DFT results

At the LAK on r2SCAN geometries level, an O atom (bonded to 3 In; 2.98 Å from the defect) at an O vacancy holding one H (charge -1; as H on metal; the missing O was bonded to 3 In and 1 Ga; nearest metals In at 2.0 Å, Ga at 2.1 Å, In at 2.5 Å, In at 3.3 Å and In at 3.6 Å) in amorphous ternary oxide containing indium and gallium in a mole ratio of 3 to 1 (remark: such values missed their lab check; a learned potential made the glass; it may ionize in a larger cell; metals trap two of the electrons, and in HSE06 such forms are almost never as stable as charge +1; includes a lasting rearrangement of the glass) shows a nuclear quadrupole coupling constant C_Q of ¹⁷O of 5.12 MHz.